Calculated properties

triclinic C<sub>15</sub>H<sub>15</sub>NO<sub>8</sub> (space group P-1), hole trapped by its own lattice distortion by r2SCAN+rVV10 -> stabilisation energy of the self-trapped state 0.49 eV, height of the level above the top of the valence band 1.07 eV, lattice deformation energy 0.58 eV
monoclinic InZnAgSe<sub>3</sub> (space group Cm), hole trapped by its own lattice distortion by r2SCAN+rVV10 (remark: no self-trapped carrier was found) -> stabilisation energy of the self-trapped state 0.00 eV
monoclinic Cu<sub>3</sub>PSe<sub>3</sub>S (space group Cm), hole trapped by its own lattice distortion by r2SCAN (remark: no self-trapped carrier was found) -> stabilisation energy of the self-trapped state 0.00 eV
monoclinic RhAs<sub>2</sub> (space group P2<sub>1</sub>/c), electron self-trapping by r2SCAN (remark: no self-trapped carrier was found) -> stabilisation energy of the self-trapped state 0.00 eV